Calculated properties

formula & space group & system & functional & result \\
\hline
InBr$_{2}$I & P6$_{3}$/mmc, hexagonal & at the lattice parameters of GaBr$_{2}$I & r2SCAN & mean NN distance 2.807 Å; average of the 6 shortest interatomic distances from the In site 3.150 Å \\
L21 MnCo$_{2}$Ge & - & -4.5% (001) biaxial strain, out-of-plane dimension fixed & r2SCAN & mean NN distance 2.388 Å; d$_{min}$(Co–first shell) 2.388 Å; maximum first-shell bond length around cobalt 2.388 Å \\